Simulation summary

formula  symmetry  case  theory  remark  result  experimental value
GeSi  P63/mmc  -  GFN1-xTB (tight binding)  -  mean atomic volume 18.6 Å^3/atom  -
CuGaO2  P3m1  -  PBE+D3(BJ)  -  a-axis lattice constant 3.211 Å; c 15.80 Å; D_calc 5.837 g cm⁻³; mean NN distance 1.923 Å; shortest Cu–X distance (X in the first shell) 1.855 Å; distance from copper to the furthest atom in its first coordination sphere 2.104 Å  CuGaO2 (R-3m): density = 6.034 g/cm³ (X-ray)
SSe3Sn2  -  2D form  r2SCAN  doubtful: the cells may differ in a second way, such as a distortion that only some of them made, so their differences needn't come from the stated change  VBM depth below vacuum 6.49 eV  -
Co6MoW  P-6m2  -  PBEsol  -  magnetic moment 0.19 Bohr magnetons per atom  -
MgSe2Zn  Fd-3m  -  PBEsol  -  D_calc 5.330 g cm⁻³; mean NN distance 2.663 Å; a-axis lattice constant 10.73 Å  -
Ag2S6TeV3  P-62m  uniaxial strain ∥ [1-100]: +2.4%  PET-OMat-S (machine-learned potential)  -  energy relative to the unstrained structure 3.288 meV/atom; uniaxial stress (+ tensile, − compressive) 2.446 GPa  -
wurtzite MgSe  -  -  PBEsol  -  formation energy per atom -1.22 eV/atom  MgSe (phase not stated): formation enthalpy = -65.2 kcal/mol (298 K)
CuPt-ordered InGaSb2  R3m  +1% uniaxial strain along [0001]  PBE  -  energy relative to the unstrained structure 0.717 meV/atom; uniaxial stress (+ tensile, − compressive) 0.721 GPa  -